Simulation summary

monoclinic zirconium oxide (P21/c), C_O–Nb_Zr complex, charge 0, spin 1/2, on the O site with 4 Zr at a mean 2.21 Å, about C1 symmetry, nucleus: Zr with 6 O at 2.04 to 2.29 Å and 1 C at 2.38 Å, 2.38 Å from the atom with the most spin by r2SCAN on HSE06 geometries (remark: hardly checked against measurements for such a metal; this charge is never the stable one; the isotropic part lacks core polarization; in a test radical the isotropic part was over 25% off the all-electron value) → axial ⁹¹Zr hyperfine coupling b (A∥ = a + 2b) -13.0 MHz
HfZrO4 (Pc), Ta on Hf's site next to interstitial O, polar orthorhombic phase, Hf and Zr in alternate (001) planes, charge -2, spin 1/2, about C1 symmetry, nucleus: Zr with 7 O at 2.03 to 2.30 Å, 3.42 Å from the atom with the most spin by HSE06 (remark: hardly checked against measurements for such a metal; the isotropic part lacks core polarization) → axial ⁹¹Zr hyperfine coupling b (A∥ = a + 2b) 0.42 MHz
zircon (ZrSiO4), v_O–v_Si complex, charge -1, spin 1/2, about C1 symmetry, nucleus: Zr with 8 O at 2.07 to 2.28 Å, 2.07 Å from the atom with the most spin by r2SCAN on HSE06 geometries (remark: this charge is never the stable one; the isotropic part lacks core polarization; in a test radical the isotropic part was over 25% off the all-electron value) → axial ⁹¹Zr hyperfine coupling b (A∥ = a + 2b) -3.07 MHz
o-hafnium dioxide (Pca21), Ta_Hf–Zr_Hf complex, charge 0, spin 1/2, about C1 symmetry, nucleus: Zr with 7 O at 2.04 to 2.28 Å, part of the defect, 3.77 Å from the atom with the most spin by PBEsol on HSE06 geometries (remark: hardly checked against measurements for such a metal; the electron may be partly the host's own; the isotropic part lacks core polarization) → axial ⁹¹Zr hyperfine coupling b (A∥ = a + 2b) 1.87 MHz
corundum (aluminium oxide), Y_Al–Zr_Al complex, charge 0, spin 1/2, about C3 symmetry, nucleus: Zr with 6 O at 2.05 to 2.16 Å, part of the defect and with the most spin by HSE06 (remark: hardly checked against measurements for such a metal; the orbital term is left out, and may be large; the isotropic part lacks core polarization) → axial ⁹¹Zr hyperfine coupling b (A∥ = a + 2b) -16.8 MHz